Simulation summary

- ordered Zn0.25Cd0.75Se (P-43m), Hg substitutional on Zn (HgZn), 1 out of 4: HSE06@PBE computed widest band gap in the vicinity of the Fermi level 1.319 eV, computed HOMO-LUMO gap 1.319 eV